Crystal	System	Method	Remark	Shift of the vacuum level by the adsorbate (relative to the adsorbate-free surface) [eV]
dried a-SiO₂ with strained, exposed Si atoms and 1.4 free OH groups per nm²	reacted SiPh(OMe)3 (split into C8H11O2Si (on O) and CH3O (on Si)), adsorbed at an areal density of 0.69/nm²	r2SCAN on r2SCAN+rVV10 geometries	one small patch, and a learned potential made the glass; the surface is metastable, as it has a lower form; other products may be lower	0.25
hydroxylated monoclinic HfO2(-111), with 2.3 terminal OH and 2.3 bridging OH per nm²	intact adsorbed HexSH, coverage 0.76 per nm²	r2SCAN on r2SCAN+rVV10 geometries	-	-0.46
hydroxylated (0001) surface of α-Al₂O₃ with a bridging OH density of 15.3 nm⁻²	adsorbed product of the step O-H* + ZrCl4 → O-ZrCl3* + HCl, adsorbed at an areal density of 0.73/nm²	r2SCAN on r2SCAN+rVV10 geometries	the product may have lower forms	1.55